{"formula": "Al2O6W", "sg": "P42/mnm, No. 136", "case": "at 600 K", "xc": "r2SCAN meta-GGA", "frequency ω at which the normalized cumulative κL of 100 nm grains reaches 50% [1/cm]": 112, "frequency ω at which the normalized cumulative κL of 100 nm grains reaches 90% [1/cm]": 367}